PBEsol+SOC predicts that ScCoAl2 (P4/mmm, no. 123) (remark: doubtful: it includes the strain energy of another functional's geometry) has an energy of mixing from ScAl and CoAl in the Pm-3m structure of 200.8 meV/atom.